DFT results

| Formula | Symmetry | Case | Theory | E$_{vac}$ − E$_{VBM}$ [eV] |
|---|---|---|---|---|
| (110)-oriented InAlS$_{2}$ surface | C2/m, monoclinic | 5.1 Å thick | GGA-PBEsol | 5.4 |
| (11$\bar{2}$0)-oriented SrAg$_{2}$Te$_{2}$ surface | P$\bar{3}$m1, trigonal | 9.3 Å thick | HSE | 4.9 |
| Hf2SnS6 | P-31m | sheet, 1 layer | HSE06+D3 | 7.3 |
| CsMoO3 | P21/m | (001) surface, 14.2 Å film | TASK | 2.9 |